We ran HSE06 ΔSCF on r2SCAN+rVV10 geometries on a C atom (in C2H5Cl3Ta; bonded to 3 H and C) of the adsorbed product of the step O-TaCl4* + BEt3 → O-TaEtCl3* + BEt2Cl (earlier: TaCl5 binds at O-H and loses Cl as HCl) on α-cristobalite SiO₂(101) surface with 4.9 single silanol groups per nm² (coverage 0.61 × 10¹⁴ cm⁻²) (remark: not checked against measurements; the product may have lower forms) and found that its core-level C 1s binding-energy shift (relative to C bonded to 3 H and C in gaseous BEt3) is 0.05 eV.

When a Cl atom (bonded to Si; accepting an H bond from N; Cl-Si 2.08 Å; one of 2 alike) of intact adsorbed SiHCl3 on amorphous Si₃N₄ slab terminated by NH₂ (4.3 nm⁻²) and NH (4.3 nm⁻²) (coverage 0.86 × 10¹⁴ cm⁻²) is calculated with r2SCAN ΔSCF on r2SCAN+rVV10 geometries (remark: its lab check passed, but had no case like this; one small patch, and a learned potential made the glass; the surface is metastable, as it has a lower form), the Cl 2p3/2 binding energy (referenced to the vacuum level of the adsorbate-free surface, calibrated to one measured line) is 203.97 eV.

We ran RPBE//rev-vdW-DF2 on Si2H6 adsorbed on Si-terminated C54-TiSi2(111) (remark: the same calculation in rev-vdW-DF2 missed its lab check; some starts fell apart, so it may be short-lived) and found that its adsorption energy E_ads (negative = bound) is 0.21 eV and its formation energy relative to SiH₄(g) and H₂(g) is 0.33 eV.

We ran r2SCAN meta-GGA on a vacant O site with 2 additional Cl near the a-SiO₂/a-InGaZnO₄ interface (model #2) (a-InGaZnO₄ side of interface 1, d = 1.2 Å) (remark: one site in one model; the defect moves or rebonds away from this site; a nearby site is lower; a lower structure may be missing; includes a wider rearrangement of the stack; not checked against measurements) and found that its ΔE_pass relative to Cl₂ molecules, EF at mid-gap of a-InGaZnO₄ (negative = exothermic) is -1.85 eV and its passivation reaction energy (negative if exothermic) from 2 HCl, releasing H₂, Fermi level at mid-gap of amorphous InGaZnO₄ is 0.08 eV.